DFT results

1. Cu4ZnPb in P-1: PET-OMat-S (machine-learned potential) G_VRH 12.25 GPa, modulus of elasticity (Hill average) 34.80 GPa, Poisson's ratio (Hill) 0.421, longitudinal wave velocity of the polycrystalline aggregate 3.055 km s⁻¹, S-wave velocity of the polycrystalline material 1.128 km s⁻¹, Debye temperature (elastic) 154.1 K
2. Rh2Ni7 in Fmmm: HSE06 (remark: doubtful: the cell isn't fully relaxed) formation energy per atom -0.12 eV per atom
3. cotunnite HfO2 in Pnma, under uniaxial strain of +2% in the [010] direction: GW (G0W0@HSE06) photon energy at which the absorption coefficient reaches 10 μm⁻¹ 6.849 eV, 589 nm reflectivity 13.99 %, index of refraction at 589 nm 2.195, extinction coefficient k at 589 nm 0.000, index of refraction at 193 nm 2.753, extinction coefficient k at 193 nm 0.036 [observed: unstrained HfO2 (phase not stated): refractive index 2.08 (at 600 nm, 298 K)]
4. MoIr3Si5 in P3m1: PBEsol V/N 15.6 Å3/atom
5. Ir2NiSi2 in P3m1: r2SCAN electronic DOS in a window of about ±0.2 eV centered on the Fermi energy 0.671 states/eV per atom
6. LaCoSn in P4/nmm: r2SCAN (remark: doubtful; without LO-TO splitting) highest optical phonon frequency at Γ 182 cm⁻¹
7. In5GaAs2Sb4 in Pm, +0.5% uniaxial strain along [010]: OFR2 (remark: doubtful) electronic DOS in a window of about ±0.4 eV centered on the Fermi energy 0.487 states/eV per atom
8. Mg2Pb5S5Se2 in Cm, under uniaxial strain of -2% in the [010] direction: HSE06 computed Eg 0.91 eV
9. Mg2SnCdSe4 in C2/m, +0.75% biaxial strain parallel to (010): HSE06 computed Eg 0.79 eV
10. Sr5Se2S2Te in Immm: PBEsol hole effective mass mh* harmonically averaged over directions 0.427 m_e
11. SnPtS4 in P-4m2, under uniaxial strain of +1% in the [001] direction: PBEsol V/N 21.8 Å3/atom
12. Ba2AgAu4Sb3 in P-4m2: vdW-DF-cx (remark: doubtful: it includes the strain energy of another functional's geometry) formation energy per atom -0.56 eV per atom
13. GaAl3P3As in Pm: SCAN+rVV10 formation energy per atom -0.62 eV per atom
14. LiInPb2O6 in P-31m: PBEsol V/N 13.1 Å3/atom
15. HfSi5N8 in I-4: PBEsol crystal density 4.882 g cm⁻³, average nearest-neighbor distance 1.758 angstrom, length of lattice vector a 6.673 angstrom, c lattice constant 6.585 angstrom, average Hf-site bond length (4 nearest neighbors) 1.982 angstrom
16. Ba3Sc4O9 in R-3: DD-r²SCANH computed Eg 5.98 eV
17. FeCo7 in Fm-3m, +2% biaxial strain parallel to (001): LAK V/N 11.8 Å3/atom
18. Al3S4 in C2/m: r²SCAN+D4 electronic DOS in a window of about ±0.2 eV centered on the Fermi energy 0.160 states/eV per atom
19. YSb in Pm-3m, on the lattice of LaSb: PBEsol computed Eg 0.00 eV
20. Na2Ta2Se3S in P3m1, -2% biaxial strain parallel to (0001): HSE06 computed Eg 0.88 eV
21. BaCa2NP in P4/mmm, P = 1.5 GPa: r2SCAN length of lattice vector a 4.769 angstrom, crystal density 3.626 g cm⁻³, average nearest-neighbor distance 2.634 angstrom, d_min(Ca–first shell) 2.384 angstrom, distance from Ca to its farthest first-shell neighbor 2.384 angstrom, ΔV/V -2.501 %
22. CeSF in P63/mmc: TM (remark: doubtful: it includes the strain energy of another functional's geometry) formation energy per atom -3.05 eV per atom
23. cubic perovskite SrSnO3, -1.5% biaxial strain parallel to (111): BLYP+D3(BJ) computed Eg 0.75 eV [observed: unstrained SrSnO3 (orthorhombic perovskite, Pnma): band gap 4.27 eV (indirect)]
24. V5ReRu4 in P4/mmm: rev-vdW-DF2 electronic DOS in a window of about ±0.2 eV centered on the Fermi energy 1.462 states/eV per atom